DFT results

polar orthorhombic (Pca21) HfO2 with Ba on 3.12% of the cation sites and compensating vacancies on 1.56% of the O sites, (001) film at +1% biaxial strain, one quasi-random Hf31BaO63 cell, uniform polarization reversal with the polar and spacer layers swapping roles / r2SCAN (remark: the same calculation in r2SCAN+rVV10 missed its lab check; real films switch at far lower fields) / intrinsic coercive field from the maximum slope of the switching path, forward: 17.9 MV/cm / E_c (intrinsic, max. path slope, backward): 10.8 MV/cm
water-solvated [GeCl3(OH)] complex, tetrahedral, singlet / B3LYP-D4/C-PCM with no outer waters / O–H bond length for the most positively charged H: 0.975 Å / ZPE correction: 45.7 kJ/mol / germanium coordination number (CN): 4